With r2SCAN, we obtain for In<sub>2</sub>Ga<sub>2</sub>P<sub>3</sub>As (R3m) (same cell size and shape as In<sub>2</sub>Ga<sub>2</sub>P<sub>3</sub>Sb) a mean distance to the closest neighbouring atom of 2.501 Å and a mean As-site bond distance (CN = 4) of 2.522 Å. Calculations on Ru<sub>4</sub>RhAl<sub>5</sub> (P4/m) with PBEsol yield a room-temperature resistivity of 9 μΩ cm. With r2SCAN, we obtain for RbSnP (R3m) a mean atomic volume of 32 Å3/atom. Calculations on Fe4GaAlSn2 (Pmmm) with BLYP yield a density of states N(E) averaged over approximately E<sub>F</sub> ± 0.2 eV of 0.954 states/eV per atom and a maximum site-projected spin moment of 0.021 μB. Calculations on MgSc<sub>2</sub>Cd (Fm-3m) with r2SCAN yield a λ<sub>e</sub>-ph of 0.215 and a mean free path of electrons at room temperature of 5.639 nm. With HSE06, we obtain for LiBaSrCuO<sub>4</sub> (Pmmm) a formation energy of -1.9 eV atom⁻¹. With mBEEF, we obtain for Ba<sub>2</sub>AgCuSb<sub>2</sub> (P-6m2) a mean atomic volume of 31 Å3/atom. Calculations on ZrAgGa (P6<sub>3</sub>/mmc) with HISS yield a mean atomic volume of 18 Å3/atom.